{"formula": "BaGa3Zn", "sg": "No. 119", "xc": "r2SCAN-L", "volume [Å³/atom]": 22}
{"formula": "AsIn4NPSb", "sg": "No. 8", "xc": "DFT-HSE06", "volume [Å³/atom]": 25}
{"formula": "FeSi2", "sg": "P4/mmm", "case": "-2.4% biaxial strain in the (001) plane", "xc": "DFT (LDA)", "remark": "without LO-TO splitting", "highest zone-center phonon [cm-1]": 559}
{"formula": "AgH6InRu", "sg": "No. 149", "xc": "DFT (LDA)", "volume [Å³/atom]": 10}
{"formula": "MnGa", "sg": "P213", "case": "at 15 GPa", "xc": "DFT-PBEsol", "lowest optical phonon at the zone centre (negative if imaginary) [cm⁻¹]": 103.5}
{"formula": "GeSe2Sr", "sg": "No. 8", "xc": "LAK", "volume [Å³/atom]": 30}
{"formula": "AgBr6I", "sg": "No. 225", "xc": "DFT (LDA)", "formation energy [eV/atom]": -0.3}
{"formula": "S2Sc3", "sg": "No. 166", "case": "[11-20], [0001] shear strain component = +2.25%", "xc": "PET-OMat-S (machine-learned potential)", "lowest optical phonon at the zone centre (negative if imaginary) [cm⁻¹]": 126.3}
{"formula": "ZrWCoSi2", "sg": "I-4m2", "xc": "DFT-r2SCAN", "volume [Å³/atom]": 15}
{"formula": "As2Co2Ta", "sg": "No. 164", "xc": "RPA@r2SCAN", "formation energy [eV/atom]": -0.2}
{"formula": "CuFSeSr", "sg": "No. 129", "case": "under uniaxial strain of -1% in the [110] direction", "xc": "PET-OMAD-S (machine-learned potential)", "remark": "without LO-TO splitting", "highest zone-center phonon [cm-1]": 302}
{"formula": "CoHfNiSi3", "sg": "No. 160", "case": "biaxial ε_∥ = +0.5%, (0001) plane", "xc": "DFT-PBEsol", "density of states within about 0.2 eV of the Fermi level [states/eV per atom]": 0.357, "energy relative to the unstrained cell [meV/atom]": 0.566, "mean in-plane stress, positive in tension [GPa]": 1.321}